Calculated properties

formula	space group	method	bulk modulus [GPa]
Ba3Zn2Pb2Si2	Cm	GGA-PBEsol	42